Calculated properties

[an optimally tuned hybrid (PBE-based)] LuInO3 (space group Ibca): tuned share of exact exchange at short range = 25.2 %, spread of the Wannier function that it's tuned on = 1.14 Å²
[HSE06+D3] Ag2InGaS4 (space group I-4): volume = 22.3 Å³ per atom
[r2SCAN] tetragonal VBe16Sn7Ge8As32 (space group P-4): density = 4.98 g/cm³, energy above competing phases = 33 meV/atom, cohesive energy = 3.53 eV/atom, states at Fermi level = 0.00 per eV per atom
[r2SCAN] monoclinic Zr8N7 (space group C2/m): formation energy = -1.84 eV per atom